With MACE-MPA-0 (machine-learned potential), we obtain for RhPtO4 (rhodium platinum oxide) in Cmmm an atomic volume of 11 Å³ per atom.